CaMoO₆Y₂ (P1) by r2SCAN+U => Mo quadrupolar coupling constant CQ (absolute value) 5.79 MHz, highest nuclear quadrupole resonance frequency of molybdenum 1.71 MHz